Computed values

[B3LYP-D4/C-PCM with 12 explicit outer waters] [Ga(C2H8N2)(H2O)4]3+ (solvent: water), octahedral, singlet, ligand bound by 2 amine N; ligand, in any protonation state: ethylenediamine: avg. d(Ga–N_amine) = 2.074 angstrom, mean gallium–oxygen distance for inner-sphere water ligands = 2.015 angstrom, total number of HBs donated to the outer solvating waters = 9, no. of H-bonds accepted from outer H₂O = 1